Simulation summary

compound  system  theory  remark  activation barrier (from the adsorbed state) [eV]
α-cristobalite SiO2(101) with 4.9 NH2 per nm²  etch step (*O)3Si(NH2) + HCl(g) → (*O)2SiCl(NH2) + *OH (HCl breaking the Si-O back bond), 1.63 nm² cell  HSE06-D3(BJ)//r2SCAN+rVV10 with a CCSD(T) cluster correction  r2SCAN+rVV10 missed its lab check on barriers; a higher saddle may lie on the way; a proton is already shared or passed in the adsorbed state; the surface is metastable, as it has a lower form  1.84